Simulation summary

GGA-PBEsol gives the (110) alpha-iron surface (13.8 Å thick film) a density of states within about 0.2 eV of the Fermi energy of 1.046 states/eV per atom, a spin polarization near the Fermi level of 25.40 % and a maximum spin magnetic moment on a single atom of 2.443 μ_B. revPBE predicts that a (110) film of Li2GaPTe (about 10 Å thick (on the ordered crystal's own axes), with Na for the outermost Li) (remark: doubtful) has a density of states within about 0.2 eV of the Fermi energy of 0.125 states/eV per atom. rev-vdW-DF2 gives a 2D sheet of AgSb2AlSe5 [P3m1] (1L nanosheet) a density of states within about 0.2 eV of the Fermi energy of 0.231 states/eV per atom. GGA-PBEsol predicts that a film, in (110) orientation, of AuIn2 (thickness of about 9 Å, with substitution of the outermost Au by Cd) has a density of states within about 0.2 eV of the Fermi energy of 0.445 states/eV per atom. r²SCAN+D3(BJ) gives the (100) CaBe2Ge2 surface [P4/nmm] (8.1 Å thick film) a density of states within about 0.2 eV of the Fermi energy of 0.233 states/eV per atom. r²SCAN gives the (11-20) InAlAsSb surface [R3m] (7.8 Å thick film) a density of states within about 0.2 eV of the Fermi energy of 0.248 states/eV per atom. RPBE gives the (100) tetragonal tin monophosphide surface (9.5 Å thick film) a density of states within about 0.2 eV of the Fermi energy of 0.611 states/eV per atom. r²SCAN+rVV10 predicts that the (10-11) surface of Nb2WMo2 [R-3m] (11.3 Å film) has a density of states within about 0.2 eV of the Fermi energy of 0.702 states/eV per atom. GGA-PBE predicts that the (11-20) 1H-CaAlSi surface (8.4 Å thick film) has a density of states within about 0.2 eV of the Fermi energy of 0.532 states/eV per atom. GGA-PBE gives the (010) surface of PtNiGe2 [Pmc21] (12.1 Å film) a density of states within about 0.2 eV of the Fermi energy of 0.561 states/eV per atom. GGA-PBE predicts that the (11-20) ordered Hf0.5Zr0.5N surface [P-6m2] (9.4 Å thick film) has a density of states within about 0.2 eV of the Fermi energy of 0.508 states/eV per atom. r²SCAN+rVV10 predicts that the (001) rhenium monosilicide surface [P2_13] (7.1 Å thick film) has a density of states within about 0.2 eV of the Fermi energy of 0.677 states/eV per atom. GGA-PBE gives the (001) fcc silver surface (4.1 Å thick film) a density of states within about 0.2 eV of the Fermi energy of 0.317 states/eV per atom. GGA-PBEsol predicts that a film, in (10-10) orientation, of PdCrSb2 (thickness of about 7 Å, with substitution of the outermost Sb by P) has a density of states within about 0.2 eV of the Fermi energy of 0.585 states/eV per atom, a spin polarization near the Fermi level of 19.25 % and a maximum spin magnetic moment on a single atom of 2.528 μ_B. optB88-vdW predicts that the (001) surface of Nb2Mo3 [C2/m] (13.7 Å film) has a density of states within about 0.2 eV of the Fermi energy of 0.815 states/eV per atom. r²SCAN gives the (001) surface of MnP-type IrSi [Pnma] (6.3 Å film) a density of states within about 0.2 eV of the Fermi energy of 0.439 states/eV per atom. GGA-PBE gives AlBAsSb [R3m] a density of states within about 0.2 eV of the Fermi energy of 0.194 states/eV per atom and an average electron speed at the Fermi level of 3.915 10⁵ m/s. GGA-PBE predicts that a film, in (100) orientation, of dimanganese arsenide (thickness of about 7 Å, with substitution of the outermost Mn by Cu) has a density of states within about 0.2 eV of the Fermi energy of 0.669 states/eV per atom, a spin polarization near the Fermi level of 11.05 % and a maximum spin magnetic moment on a single atom of 3.160 μ_B. GGA-PBEsol predicts that the (110) Re2AlB2 surface [Cmmm] (8.8 Å thick film) has a density of states within about 0.2 eV of the Fermi energy of 0.568 states/eV per atom. GGA-PBEsol gives MnFe2Co [P3m1] a density of states within about 0.2 eV of the Fermi energy of 1.332 states/eV per atom, an average electron speed at the Fermi level of 2.779 10⁵ m/s, a Voigt–Reuss–Hill shear modulus of 177.9 GPa, an isotropic Young's modulus in the Voigt–Reuss–Hill (VRH) scheme of 448.9 GPa, an elastic stiffness c11 of 552.2 GPa and an elastic stiffness c12 of 211.0 GPa. LDA gives the (11-20) ordered Sn0.5Ge0.5Sb surface [R3m] (9.7 Å thick film) (remark: doubtful) a density of states within about 0.2 eV of the Fermi energy of 0.340 states/eV per atom. LDA predicts that InGaNAs [P3m1] has a density of states within about 0.2 eV of the Fermi energy of 0.108 states/eV per atom. r²SCAN predicts that the (11-20) TlBi2 surface [P6/mmm] (14.4 Å thick film) (remark: doubtful) has a density of states within about 0.2 eV of the Fermi energy of 0.412 states/eV per atom. r²SCAN+rVV10 predicts that the (001) surface of Hf2TiC3 [I4/mmm] (13.5 Å film) has a density of states within about 0.2 eV of the Fermi energy of 0.132 states/eV per atom.